Ca$_{4}$IrSb [#15], antimony-121 Mössbauer spectra / DFT-r2SCAN / Sb IS vs. InSb: 1.11 mm/s / Sb quadrupole interaction eQV_zz: -3.94 mm/s / EFG tensor eigenvalue V$_{zz}$ for Sb: 8.98 ×10²¹ V/m² / antimony electric field gradient (EFG) asymmetry parameter: 0.01